We ran r2SCAN meta-GGA on substitutional P on the Cu site in amorphous Cu50Ta50 (mean value over the sites sampled) (remark: not checked against measurements; a learned potential made the glass; only 2 sites gave a value) and found that its E_f of the substitutional defect relative to bulk P and bulk Cu is -1.50 eV.
When Ru(10-11) with one Ru atom 2.3 Å below the surface replaced by Zr is calculated with rev-vdW-DF2 (remark: this method missed its lab check on pure metals), the reaction energy ΔE for host + Zr(s) → Zr-substituted host + Ru(s) is -0.65 eV and the energy of the impurity at this site relative to the same kind of site 4.4 Å deep (negative means more stable here) is -0.22 eV.
We ran RPBE on rescaled rev-vdW-DF2 geometries on niobium replacing one aluminum atom in the outermost layer of the (110) surface of NiAl terminated by aluminum and nickel (remark: the same calculation in rev-vdW-DF2 missed its lab check on pure metals) and found that its reaction energy ΔE for host + Nb(s) → Nb-substituted host + Al(s) is 1.33 eV and its energy of the impurity at this site relative to the same kind of site 4.2 Å deep (negative means more stable here) is -0.10 eV.
We ran RPBE on rescaled rev-vdW-DF2 geometries on Pt on one Si site 5.4 Å below the Si-terminated C49-TiSi2(021) surface (setting with a < c < b) (remark: the same calculation in rev-vdW-DF2 missed its lab check on pure metals; the real surface would probably be partly covered by its own adatoms) and found that its reaction energy ΔE for host + Pt(s) → Pt-substituted host + Si(s) is 0.28 eV.
When Nb_Rh in RhSi(011) (structure type MnP, Si termination, depth 3.3 Å) (shortest axis b, longest axis c) is calculated with rev-vdW-DF2 (remark: this method missed its lab check on pure metals), the reaction energy ΔE for host + Nb(s) → Nb-substituted host + Rh(s) is 1.66 eV.
When substitutional In on the Zr site in amorphous Ru50Zr50 (mean value over the sites sampled) is calculated with r2SCAN meta-GGA (remark: not checked against measurements; a learned potential made the glass; only 1 site gave a value), the E_f of the substitutional defect relative to bulk In and bulk Zr is 0.83 eV.
We ran BEEF-vdW on rescaled rev-vdW-DF2 geometries on substitutional H on the Si site 2.3 Å below the Mo/Si-terminated (110) surface of tetragonal MoSi2 (H in a side position in the vacancy, including vacancy formation) (remark: the same calculation in rev-vdW-DF2 missed its lab check on pure metals) and found that its substitution energy E_sub, H on Si site, μ_H = ½ μ(H2, gas), μ_Si = μ(bulk Si) is 2.83 eV and its energy of the impurity at this site relative to the same kind of site 4.5 Å deep (negative means more stable here) is 0.34 eV.
We ran PBEsol on r2SCAN geometries on substitutional Au on the W site in amorphous W39Si23N38 (mean value over the sites sampled) (remark: not checked against measurements; a learned potential made the glass) and found that its E_f of the substitutional defect relative to bulk Au and bulk W is 1.06 eV.